Calculated properties

With PBEsol, we obtain for NdVO3 in Pm-3m (at 6 GPa) a density of states within about 0.2 eV of the Fermi energy of 1.455 states/eV per atom, a spin polarization P close to the Fermi level of 73.69 % and a maximum spin magnetic moment on a single atom of 3.162 μ_B.
Calculations on Ni<sub>2</sub>Al in P-3m1, #164 (uniaxial strain ε = +4.5% along [11-20]) with LDA yield a density of states within about 0.2 eV of the Fermi energy of 0.480 states/eV per atom, a strain energy E<sub>s</sub> of 4.358 meV per atom and a uniaxial stress (tension positive) of 5.237 GPa.
Calculations on C49 ZrSi<sub>2</sub> with r2SCAN yield a density of states within about 0.2 eV of the Fermi energy of 0.221 states/eV per atom.
With PBE, we obtain for Zr<sub>2</sub>TlC MAX phase a density of states within about 0.2 eV of the Fermi energy of 0.287 states/eV per atom.
Calculations on NiGe in F-43m, #216 with r2SCAN yield a density of states within about 0.2 eV of the Fermi energy of 0.504 states/eV per atom and an avg. Fermi velocity v<sub>F</sub> of 8.216 10⁵ m/s.
Calculations on TiWAl<sub>2</sub> in Pmmm, #47 with PBEsol yield a density of states within about 0.2 eV of the Fermi energy of 0.520 states/eV per atom and an avg. Fermi velocity v<sub>F</sub> of 4.189 10⁵ m/s.
With vdW-DF-cx, we obtain for PdSeTe in P3m1, #156 a density of states within about 0.2 eV of the Fermi energy of 0.447 states/eV per atom and an avg. Fermi velocity v<sub>F</sub> of 6.303 10⁵ m/s.
Calculations on bcc Si with PBE yield a density of states within about 0.2 eV of the Fermi energy of 0.461 states/eV per atom, an avg. Fermi velocity v<sub>F</sub> of 17.81 10⁵ m/s and a relative total energy (Pm-3m phase taken as zero) of 179.7 meV per atom.